{"formula": "underdense amorphous InGaZnO4 of density 5.53 g/cm³", "case": "Zn atom (bonded to 4 O at 1.90 to 2.06 Å), undefected host, quenched structure no. 5", "xc": "r2SCAN", "remark": "such values missed their lab check; a learned potential made the glass", "nuclear quadrupole coupling constant C_Q of ⁶⁷Zn [MHz]": -21.4, "quadrupolar asymmetry parameter ηQ": 0.77}
{"formula": "amorphous In-Ga-Zn oxide (In:Ga:Zn = 4:2:3)", "case": "Zn atom (bonded to 4 O at 1.89 to 2.06 Å), defect-free, quenched sample 1", "xc": "r2SCAN", "remark": "such values missed their lab check; a learned potential made the glass", "nuclear quadrupole coupling constant C_Q of ⁶⁷Zn [MHz]": 24.1, "quadrupolar asymmetry parameter ηQ": 0.51}
{"formula": "a-In–Ga–Zn–O with cation ratio In:Ga:Zn = 1:1:4", "case": "Zn atom (with a share of the trapped electrons; neighbours O at 1.96, 2.09 and 2.19 Å; nearest metal Ga at 2.57 Å; 1.72 Å from the defect) at an O vacancy (charge 0; the missing O was bonded to 1 In, 1 Ga and 2 Zn; nearest metals Ga at 1.6 Å, Zn at 1.7 Å, In at 2.4 Å, Zn at 2.6 Å and Zn at 3.3 Å)", "xc": "LAK on r²SCAN geometries", "remark": "such values missed their lab check; a learned potential made the glass", "nuclear quadrupole coupling constant C_Q of ⁶⁷Zn [MHz]": -24.8, "quadrupolar asymmetry parameter ηQ": 0.70}
{"formula": "a-In–Ga–Zn–O with cation ratio In:Ga:Zn = 2:1:3", "case": "Zn atom (bonded to 4 O; 2.46 Å from the defect) at interstitial H (charge -1; as a hydroxyl; nearest metals Zn at 2.3 Å, Zn at 2.4 Å, Zn at 2.5 Å, In at 2.5 Å and Zn at 2.7 Å)", "xc": "LAK on r²SCAN geometries", "remark": "such values missed their lab check; a learned potential made the glass; it may ionize in a larger cell; metals trap two of the electrons, and in HSE06 such forms are almost never as stable as charge +1; includes a lasting rearrangement of the glass", "nuclear quadrupole coupling constant C_Q of ⁶⁷Zn [MHz]": 39.3}
{"formula": "a-In–Ga–Zn–O with cation ratio In:Ga:Zn = 5:1:6", "case": "Zn atom (bonded to 4 O; 2.93 Å from the defect) at interstitial H (charge -1; as H on metal; nearest metals Ga at 1.6 Å, Ga at 2.4 Å, Zn at 2.4 Å, Zn at 2.9 Å and In at 3.2 Å)", "xc": "LAK on r²SCAN geometries", "remark": "such values missed their lab check; a learned potential made the glass; usually not the lowest form at this charge", "nuclear quadrupole coupling constant C_Q of ⁶⁷Zn [MHz]": 29.9}
{"formula": "a-In–Ga–Zn–O with cation ratio In:Ga:Zn = 1:1:2", "case": "Zn atom (bonded to 4 O at 1.92 to 2.05 Å), undefected host, quenched structure no. 1", "xc": "r²SCAN with semicore states", "remark": "such values missed their lab check; a learned potential made the glass", "nuclear quadrupole coupling constant C_Q of ⁶⁷Zn [MHz]": 33.0}
{"formula": "amorphous In-Ga-Zn oxide (In:Ga:Zn = 2:1:1)", "case": "Zn atom (bonded to 4 O at 1.92 to 2.14 Å), defect-free, quenched sample 4", "xc": "HSE06 on r²SCAN geometries", "remark": "such values missed their lab check; a learned potential made the glass", "nuclear quadrupole coupling constant C_Q of ⁶⁷Zn [MHz]": 21.7}
{"formula": "a-In–Ga–Zn–O with cation ratio In:Ga:Zn = 1:3:6", "case": "Zn atom (bonded to 4 O at 1.89 to 2.05 Å), undefected host, quenched structure no. 3", "xc": "HSE06 on r²SCAN geometries", "remark": "such values missed their lab check; a learned potential made the glass", "nuclear quadrupole coupling constant C_Q of ⁶⁷Zn [MHz]": 15.6}
{"formula": "a-InZnO (In:Zn = 1:3)", "case": "Zn atom (bonded to 4 O at 1.88 to 2.10 Å), undefected host, quenched structure no. 3", "xc": "HSE06 on r²SCAN geometries", "remark": "such values missed their lab check; a learned potential made the glass", "nuclear quadrupole coupling constant C_Q of ⁶⁷Zn [MHz]": -26.3}